Simulation summary

Q: What does r2SCAN on HSE06 geometries give for a Sn_Al center in wurtzite AlN (P6₃mc) (charge 0, spin 1/2, about Cs symmetry, nucleus: Al with 4 N at 1.88 to 1.91 Å, 3.0 Å from the atom with the most spin, mean of 2 alike) (remark: this charge is never the stable one)?
A: The quadrupole coupling eQVzz/h of ²⁷Al is -2.18 MHz and the net spin on the atom (in its Voronoi cell) is 0.023 electrons.